First-principles data

[hybrid DFT (HSE06)] ordered Hf0.5Zr0.5O2 in Pc, No. 7, W_Hf center, an ordered alloy, in its lowest form at each charge (remark: the supercell may bias an open shell's anisotropy; not checked against measurements): (+1/0) charge transition level above the VBM at -1.5% hydrostatic volume change = 3.501 eV, (+1/0) charge transition level above the VBM at +1.5% hydrostatic volume change = 3.427 eV, (+1/0) charge transition level above the VBM at -2% biaxial strain in the (001) plane = 3.533 eV, ε(+1/0) − E_VBM under [100] uniaxial stress at -1% strain = 3.437 eV, ε(+1/0) − E_VBM under [100] uniaxial stress at +1% strain = 3.479 eV
[DFT (r2SCAN)] amorphous gallium zinc oxide with an atomic Ga:Zn ratio of 1:5, O atom (bonded to 1 Ga and 2 Zn; 3.89 Å from the defect) at interstitial H (charge -1; as a hydroxyl; nearest metals Zn at 2.5 Å, Zn at 2.5 Å, Zn at 2.6 Å, Zn at 2.6 Å and Zn at 3.1 Å) (remark: not checked against measurements; a learned potential made the glass; metals trap two of the electrons, and in HSE06 such forms are almost never as stable as charge +1; includes a lasting rearrangement of the glass; without the cell's charged background, about 0.2 eV higher per unit of positive charge; with the core hole its sign may differ): O 1s binding energy shift in the initial-state approximation, relative to the O mean in the pristine film = -0.33 eV, O 1s binding energy shift in the initial-state approximation, relative to the same atom without the defect = 0.17 eV
[r2SCAN+rVV10] wurtzite AlN with Lu on 16.7% of the cation sites, (0001) film at -2% biaxial strain, one quasi-random Al40Lu8N48 cell, lowest unconstrained path found for polarization reversal in 48 formula units: V‡ per cation site = 22.60 Å^3, c/a (TS) = 1.681, calculated energy band gap (at the transition state) = 3.65 eV
[DFT (r2SCAN)] diamond cubic Si in Fd-3m, interstitial Mg, charge +2: direction-independent on-site spring constant k of magnesium = 8.7 eV/Å²
[DD-PBE0 on HSE06 geometries] α-quartz SiO2, Sb_Si center, charge 0, spin 1/2, about C1 symmetry, nucleus: O with 2 Si at 1.62 to 1.63 Å, 3.32 Å from the atom with the most spin: isotropic ¹⁷O hyperfine constant A_iso = -11.1 MHz, ¹⁷O dipolar hyperfine coupling T (A∥ = a_iso + 2T) = -1.49 MHz, ¹⁷O C_Q = -5.41 MHz, Voronoi atomic spin population ρ = 0.022 electrons
[r2SCAN molecular dynamics] GaAs in F-43m, recoiling As atom, bonded to 4 Ga, 144-atom cell at 0 K, kicked along [1 0.08 0.09], 55° from pointing at a bonded neighbour, on a line that passes 1.5 Å from the Ga atom 4.5 Å ahead, one trajectory after a recoil of 14.3 eV: PKA displacement magnitude Δr(t = 6.74 fs) = 0.40 angstrom, PKA displacement magnitude Δr(t = 8.66 fs) = 0.52 angstrom, PKA displacement magnitude Δr(t = 12.61 fs) = 0.74 angstrom, PKA displacement magnitude Δr(t = 18.97 fs) = 1.07 angstrom, PKA displacement magnitude Δr(t = 28.45 fs) = 1.51 angstrom, PKA displacement magnitude Δr(t = 41.79 fs) = 2.07 angstrom
[ωB97M-V/SMD//B3LYP-D4 with no outer waters] [MoOCl2(OH)(H2O)2] species in an aqueous medium, distorted octahedral, doublet: integrated spin density on Mo = 0.98
[scalar-relativistic Hartree-Fock] free pair of neutral nitrogen and ruthenium atoms, lowest electronic state found, relative to the separate atoms (remark: not checked against measurements): pair interaction energy at an interatomic distance of 1 Å = 31.06 eV, pair interaction energy at an interatomic distance of 1.1 Å = 16.41 eV, pair interaction energy at an interatomic distance of 1.2 Å = 8.372 eV, pair interaction energy at an interatomic distance of 1.3 Å = 4.171 eV, pair interaction energy at an interatomic distance of 1.4 Å = 2.300 eV
[RPBE on r2SCAN geometries] TiAl3 in I4/mmm, No. 139, In_Ti center, rich limits set by the pure elements or spontaneous vacancies, ignoring other compounds (remark: not checked against measurements): defect formation energy of dissolved In, Ti-rich chemical potentials, bulk In reference = 3.01 eV, defect formation energy of dissolved In, Al-rich chemical potentials, bulk In reference = 1.46 eV
[HSE06 on r2SCAN geometries] amorphous indium zinc oxide with an atomic In:Zn ratio of 1:3, Zn atom (neighbours O at 1.96, 1.99 and 2.05 Å; H at 1.65 Å; nearest metal Zn at 3.02 Å; 1.65 Å from the defect) at an O vacancy holding one H (charge 0; as H on metal; the missing O was bonded to 2 In and 2 Zn; nearest metals Zn at 2.0 Å, In at 2.1 Å, In at 2.4 Å, Zn at 3.0 Å and Zn at 3.1 Å) (remark: a learned potential made the glass; this form is never the stable one in HSE06): integrated s spin density within the atom's PAW sphere = 0.012 electrons, n_p↑ − n_p↓ within the atomic PAW sphere = 0.015 electrons, l = 2 spin population in the atom's PAW augmentation sphere = 0.005 electrons
[DFT-PBEsol] Hf0.5Zr0.5O2 in the tetragonal P42/nmc phase, clamped to the polar phase's (111) plane at 0% biaxial strain, in its own lowest orientation, one quasi-random Hf16Zr16O64 cell (remark: not checked against measurements): short lattice constant of the pseudocubic cell = 5.055 angstrom, intermediate axis length of the pseudocubic unit cell = 5.056 angstrom, maximum pseudocubic lattice parameter = 5.184 angstrom
[DFT (r2SCAN)] amorphous Zr41Si11N48 with one zirconium atom removed, mean over sites (remark: not checked against measurements; a learned potential made the glass; sites were chosen for an easy hop of the host's atom): vacancy formation energy with μ_Zr = E_bulk(Zr) = 3.45 eV
[unimolecular rate theory on r2SCAN-D4//PBE0-D3(BJ)] gaseous SiI3OC(CH3)(CHC(CH3)(O)), 10 Pa in 100 Pa of N2 (remark: the same calculation in ωB97M-V missed its lab check on main-group rates; faster routes may be missing): upper bound on the total one-step unimolecular decomposition rate constant, as log10(k/s⁻¹), at 100 °C = -1.4, upper bound on the total one-step unimolecular decomposition rate constant, as log10(k/s⁻¹), at 200 °C = 2.4, upper bound on the total one-step unimolecular decomposition rate constant, as log10(k/s⁻¹), at 300 °C = 4.8, upper bound on the total one-step unimolecular decomposition rate constant, as log10(k/s⁻¹), at 400 °C = 6.2, temperature for an upper-limit total one-step unimolecular decomposition rate of 0.01 s⁻¹ = 90 °C
[transition-state theory on rev-vdW-DF2//r2SCAN+rVV10] bare W(110), reaction Hf(NMe2)4 → C8H23HfN4* + H* (by C-H scission; Hf(NMe2)4 = tetrakis(dimethylamido)hafnium) at a full inhibitor layer of iodoethane (bound by EtI → C2H4* + I* + ½ H2; 2.7 per nm²), less one molecule per cell,, 1.48 nm² cell, gas at 10 Pa (remark: not checked against measurements; the inhibitors move aside, over an unknown barrier; the reference layer relaxed to a lower form; with estimated vibrations): Arrhenius E_a of the reaction from the adsorbed state at 250 °C = 0.66 eV, log10 k_fwd (k_fwd in s⁻¹, adsorbed reactant) at 250 °C = 2.2, log10(k_−1/s⁻¹) for the reverse step at 250 °C = -0.5, log10 of the reactive sticking coefficient at 250 °C = -9.8
[DFT (LDA)] rutile-based superlattice of TiO2 and SnO2 layered parallel to the (100) plane, 1 and 3 cation planes in turn, stress-free (remark: not checked against measurements): formation energy from 0.25 rutile TiO2 and 0.75 rutile SnO2 = 49.0 meV per formula unit
[hybrid DFT (HSE06)] F at an interstitial site in amorphous In-Ga-Zn oxide (In:Ga:Zn = 2:3:1 at. ratio), at a site where it rests at charge -1 as a fluoride ion, with F bonded to In at 2.09 Å, In at 2.23 Å, Fermi level at the conduction band minimum, against ½F2 (remark: a learned potential made the glass; not checked against measurements; one site in one model): defect formation energy, q = -1 = -3.47 eV
[HSE06 on r2SCAN geometries] amorphous In-Ga-Zn oxide (In:Ga:Zn = 4:2:3), O atom (of a hydroxyl; neighbours In at 2.17 Å (which has 5 O), In at 2.32 Å (6 O), In at 2.43 Å (5 O); H at 0.977 Å; 0.98 Å from the defect) at an O vacancy holding two H (charge +2; as one H on metal and a hydroxyl; the missing O was bonded to 3 In; nearest metals In at 2.1 Å, In at 2.5 Å, Zn at 2.8 Å, In at 2.9 Å and Zn at 3.4 Å) (remark: such values missed their lab check; a learned potential made the glass): nuclear quadrupole coupling constant C_Q of ¹⁷O = -5.79 MHz, electric field gradient asymmetry parameter = 0.69
[B2GP-PLYP-D3(BJ)//ωB97X-D3(BJ)] dissociative attachment process e + GeH3Cl → H⁻ + GeH2Cl in the gas phase (remark: not checked against measurements): 0 K thermochemical threshold energy = 2.94 eV
[DFT-PBEsol] Cl substituting for Sc at the Σ11 (113)[1-10] symmetric tilt grain boundary in L12 Al3Sc, one solute atom per 1.11 nm² (remark: not checked against measurements): lowest segregation energy, referenced to a substitutional site in bulk Al3Sc (negative values favour segregation) = -1.45 eV
[harmonic transition-state theory on rev-vdW-DF2] the reaction HCOOH* → HCO* + OH* on Mo(110) precovered with 5.3 Cl per nm², 1.12 nm² cell (remark: this method missed its lab check on clean surfaces' barriers; the layer rearranges into a higher form than its reference, and a lower one may exist; any barrier to entering the layer is left out): base-10 logarithm of the reaction probability per incident gas molecule at 300 °C, if not blocked by the layer = 0.0
[r2SCAN with semicore states] amorphous InGaZnO_x (In/Ga/Zn molar ratio 5/1/6), O atom (bonded to 2 In and 2 Zn at 1.99 to 2.15 Å) (the higher in coupling of 2 such), defect-free, quenched sample 2 (remark: such values missed their lab check; a learned potential made the glass): nuclear quadrupole coupling constant C_Q of ¹⁷O = -2.33 MHz
[r2SCAN+rVV10 with PBEsol's Born charges and ε∞] KTaO3 perovskite, (001) film at -1% biaxial strain, space group P4mm, pseudocubic axes a ≤ b, single domain at 0 K and fixed strain (remark: this method missed its lab check; functionals disagree over twofold along one direction; functionals disagree on how polar it is; the cell is polar, so this may be a frozen ferroelectric's response; the soft mode is very sensitive to the pseudopotentials): average total (electronic + ionic) dielectric constant = 99.4, through-thickness static relative permittivity = 145, a-axis static dielectric constant = 76.6, b-axis static dielectric constant = 76.6, c-axis static κ = 145
[ωB97M-V//ωB97X-D3(BJ)] gaseous TeH(CF3), name: hydrido(trifluoromethyl)tellurium: weight of Te-centered 5p orbitals in the vertical-ionization hole orbital = 96 %, hole-orbital RMS radius (vertical ionisation) = 1.6 angstrom
[r2SCAN+rVV10] amorphous TiO2 with 4.1 OH/nm², butylphosphonic acid adsorbed, 1.46 nm² cell (remark: not checked against measurements; one patch of a glass that a learned potential made): molecular adsorption energy, E(surface + molecule) − E(surface) − E(molecule) = -2.20 eV
[PBE0-D3(BJ)//ωB97X-D3(BJ)] InOF → InF + O (gas phase) (remark: not checked against measurements): BDE at 0 K = 1.89 eV
[r2SCAN+rVV10] initially bare Pt(111), after adsorbing 30.0 O per nm², removal of one surface atom as PtO2(g), 0.80 nm² cell (remark: not checked against measurements; a rebuilt layer, which a real surface needn't reach; an upper bound; r2SCAN+rVV10's magnetism here may be an artefact): ΔE_removal at the most favorable site found, with any ligands drawn from the surface = 7.85 eV
[DFT (r2SCAN)] amorphous indium zinc oxide with an atomic In:Zn ratio of 2:1, Zn atom (bonded to 4 O; 3.55 Å from the defect) at interstitial H (charge +1; as a hydroxyl; nearest metals In at 2.6 Å, In at 2.6 Å, Zn at 2.7 Å, Zn at 2.8 Å and Zn at 3.0 Å) (remark: not checked against measurements; a learned potential made the glass; includes a lasting rearrangement of the glass; without the cell's charged background, about 0.2 eV higher per unit of positive charge; with the core hole its sign may differ): Zn 1s binding energy shift in the initial-state approximation, relative to the Zn mean in the pristine film = 0.18 eV, Zn 1s binding energy shift in the initial-state approximation, relative to the same atom without the defect = -0.16 eV
[r2SCAN+rVV10] bare C54-TiSi2(001), reaction [C2H3O2]* + Ru(tmm)(CO)3 → [C2H3O2]Ru(tmm)(CO)2* + CO (Ru(tmm)(CO)3 = tricarbonyl(trimethylenemethane)ruthenium) at a full inhibitor layer of acetic acid (bound by AcOH → C2H3O2* + H*; 3.2 per nm²), 1.57 nm² cell (remark: the slab has a lower form): reacting Ru-O distance at the transition state = 2.88 angstrom, reacting Ru-C distance at the transition state = 3.02 angstrom
[r2SCAN on r2SCAN+rVV10 geometries] (0001)-oriented β-Si3N4 with surface concentrations of 6.0 × 10¹⁴ NH2/cm² and 6.0 × 10¹⁴ NH/cm², N atom (bonded to 2 C and Al; accepting an H bond from N; one of 3 alike) of intact adsorbed Al(NMe2)3, coverage 0.67 per nm²: ground-state Bader charge of N = -1.46 e, net Bader charge of the core-ionized nitrogen atom, core-hole charge included = -1.29 e, increase in the adsorbate's Bader electron population with the core hole (an overestimate of the charge transfer) = 0.10, full span of initial-state N 1s XPS shifts within the set of like atoms (highest − lowest) = 0.28 eV
[r2SCAN+rVV10] HfO2:Te (3.12 cat%) in the monoclinic P21/c phase, stress-free, one quasi-random Hf31TeO64 cell (remark: not checked against measurements): relative energy (polar Pca2_1 phase = 0) = -45.0 meV per formula unit
[r2SCAN on r2SCAN+rVV10 geometries] hydroxylated α-Al2O3(0001) termination with 15.3 μ-OH/nm², C atom (in C5HF6O2, which has no bond to the surface; bonded to 3 F and C; one of 2 alike) of reacted hexafluoroacetylacetone (enol) (split into C5HF6O2 (with no bond to the surface) and H (on O)), coverage 0.73 per nm² (remark: other products may be lower): ground-state Bader charge of C = 1.83 e, net Bader charge of the core-ionized carbon atom, core-hole charge included = 0.90 e, increase in the adsorbate's Bader electron population with the core hole (an overestimate of the charge transfer) = 0.06, full span of initial-state C 1s XPS shifts within the set of like atoms (highest − lowest) = 0.16 eV
[ωB97M-V//ωB97X-D3(BJ)] the gas-phase dissociation CH2FCH2⁻ (in loosely held pieces) → CH2F + CH2⁻, parent molecule: 2-fluoroethyl radical (remark: not checked against measurements): dissociation energy (T = 0 K) = 5.45 eV